Simulation summary

1. unsupported (111) nanosheet comprising 5 cationic layers of m-ZrO2 (P21/c), with 4 × (O replaced by 2 F) on each face per 49 Å² cell: PBEsol on r2SCAN+rVV10 geometries (remark: not checked against measurements) surface energy (mean of both faces, relative to the crystal and free HF and H2O at 0 K) -0.75 J m⁻², ΔE vs. bulk m-phase (P21/c) and free HF and H2O at 0 K -230.2 meV per cation, ΔE per O → 2 F exchange vs. the bare slab (HF in, H2O out, negative if favorable) -1.565 eV, vacuum-level difference ΔE_vac between the two sides (absolute value) 0.00 eV
2. unsupported (111) nanosheet comprising 5 cationic layers of m-HfO2 (P21/c), with 1 × (O replaced by 2 F) on each face per 49 Å² cell: LDA on r2SCAN+rVV10 geometries (remark: not checked against measurements) surface energy (mean of both faces, relative to the crystal and free HF and H2O at 0 K) 0.84 J m⁻², ΔE vs. bulk m-phase (P21/c) and free HF and H2O at 0 K 254.5 meV per cation, ΔE per O → 2 F exchange vs. the bare slab (HF in, H2O out, negative if favorable) -2.441 eV, vacuum-level difference ΔE_vac between the two sides (absolute value) 0.00 eV
3. a free-standing (001) film of 6 cation layers cut from polar orthorhombic (Pca21) Hf0.5Zr0.5O2, polar axis c, Hf and Zr in alternate planes, in-plane lattice relaxed, with areas as cut, with 1 × (OH⁻ added on the positive face and H⁺ added on the negative face) per 26 Å² cell: LDA on r2SCAN+rVV10 geometries (remark: not checked against measurements) surface energy (mean of both faces, relative to the crystal and free H2O at 0 K) 1.25 J m⁻², total energy referenced to the bulk monoclinic (P21/c) crystal and isolated H2O molecules at T = 0 K 387.6 meV per cation, energy of the uncleaved crystal above the bulk monoclinic phase (space group P21/c) 43.9 meV per cation